Simulation summary

monoclinic SrZnSO5 (C2/c, no. 15); HISS; CBM effective mass: 0.41 m0
rhombohedral BeCd4SSe4 (R3m, no. 160); HSE06 hybrid DFT; CBM effective mass: 0.14 m0
orthorhombic Rb3CuI2 (Immm, no. 71), in the unit cell of Rb3AuI2; HLE17; calculated electronic band gap: 2.8 eV
CrMn2Ga (Fm-3m), +2.4% biaxial strain in the (001) plane; BLYP; net magnetic moment μ: 0.9 μB per atom
tetragonal TiVGe (P4/nmm, no. 129); r2SCAN meta-GGA; ρλ figure of merit for c-axis transport: 19.58 10⁻¹⁶ Ω m²
SnSiO4 (Pnc2); HSE06 hybrid DFT; Debye characteristic temperature from elastic data: 534.0 K
cubic Ba2AgAs (Fm-3m, no. 225); PET-MAD-S 1.6 (machine-learned potential); ΔH_f: -0.9 eV per atom
trigonal Ge2SiC (P3m1, no. 156); PET-MAD-S 1.6 (machine-learned potential); lowest Γ-point phonon frequency excluding acoustic modes (imaginary reported as negative): 57.41 cm-1
orthorhombic GaB3P2Sb2 (Cmm2, no. 35); PET-OMAD-S (machine-learned potential) (remark: without LO-TO splitting); highest-frequency Γ mode without LO–TO splitting: 632 cm-1
rhombohedral BeHg2Zn2Te5 (R3m, no. 160); r2SCAN meta-GGA; lowest Γ-point phonon frequency excluding acoustic modes (imaginary reported as negative): 18.70 cm-1
cubic MgRuPtAl (F-43m, no. 216); PET-OMat-S (machine-learned potential); K_0: 161 GPa
Al2Ir (C2/m); r2SCAN meta-GGA; mean density of states in a window of roughly ±0.2 eV centred on E_F: 0.345 states/eV per atom; isotropically averaged Drude plasma energy: 4.882 eV; mean ρ_0 × λ over crystal directions: 13.94 10⁻¹⁶ Ω m²